* Ni4Mn3Fe2Si3O16 (R3m, rhombohedral): r²SCAN largest atomic magnetic moment 4.06 μ_B, magnetisation μ0M 0.55 T, energy of the lowest non-ferromagnetic order relative to the ferromagnetic state -141 meV per magnetic atom
* CuAu2GeP2 (Cmmm, orthorhombic): r²SCAN+rVV10 ρ 9.31 g/cm^3, E_hull (compound itself excluded from the hull) 169 meV atom⁻¹, E_coh 3.79 eV atom⁻¹, total DOS at the Fermi energy 0.34 per eV per atom